{"compound": "an isolated pair of neutral V and Hf atoms", "system": "lowest electronic state found, relative to the separate atoms", "method": "scalar-relativistic MP2", "remark": "not checked against measurements", "E_int at R = 0.8 Å [eV]": 351.3, "E_int at R = 0.9 Å [eV]": 201.0}